Simulation summary

With r2SCAN + T-matrix and Boltzmann transport, we obtain for interstitial W in 4H-SiC [P63mc] (4H polytype, neutral, 1e20 defects/cm³) (remark: this method missed its lab check) an average phonon-defect relaxation rate 1/τ at 2 THz, force-constant change only of 0.20 ns⁻¹, an average phonon-defect relaxation rate 1/τ at 3 THz, force-constant change only of 1.2 ns⁻¹, an average phonon-defect relaxation rate 1/τ at 4 THz, force-constant change only of 5.2 ns⁻¹, an average phonon-defect relaxation rate 1/τ at 6 THz, force-constant change only of 130 ns⁻¹, an average phonon-defect relaxation rate 1/τ at 8 THz, force-constant change only of 180 ns⁻¹ and an average phonon-defect relaxation rate 1/τ at 12 THz, force-constant change only of 210 ns⁻¹.